First-principles data

harmonic transition-state theory on RPBE//rev-vdW-DF2 predicts that transfer of the cyclo-C(CH₂)CHCHCHCH ligand from the Rh adatom of Rh(cyclo-C(CH₂)CHCHCHCH)* to the Rh(211) surface (remark: an adsorbate's ring lies on the surface, and has nearly left its metal) has a log₁₀ of the forward rate constant k_f (s⁻¹) at 200 °C of 7.4, a log₁₀ of the forward rate constant k_f (s⁻¹) at 300 °C of 8.4 and a log₁₀ of the forward rate constant k_f (s⁻¹) at 400 °C of 9.0.
r²SCAN ΔSCF on r²SCAN+rVV10 geometries predicts that a surface Al atom (bonded to 3 N, and to N of the adsorbate; 0.1 Å above the adsorbate-free surface's top heavy atom) beside reacted HfCp(NMe2)3 (split into C9H17HfN2 (on Al and N) and C2H6N (on Al)) on bare (101̄0) face of AlN (coverage = 0.59/nm2) (remark: its lab check passed, but had no case like this; other products may be lower) has a XPS chemical shift of Al 2p3/2 from the substrate component of -0.28 eV, an initial-state component of the Al 2p3/2 binding energy shift with respect to the substrate line of -0.39 eV and a final-state contribution to the Al 2p3/2 core-level shift relative to the substrate peak of 0.11 eV.
optB86b-vdW on r²SCAN geometries predicts that vacancy-mediated migration of Cu in Al₃Ni₂ (P3̄m1) (substitutional on the Al site, paired with V_Al) (remark: not checked against measurements; the host rearranges differently round the pair and the lone vacancy; in the lowest pair an atom of Ni has filled the Al vacancy and left its own site empty) has a solute–vacancy binding enthalpy at 0 K (positive when the pair is bound) of 0.23 eV.
r2SCAN predicts that a vanadium interstitial defect in IrSi (Pnma) (remark: not checked against measurements) has a heat of solution of V from bulk vanadium of 1.54 eV.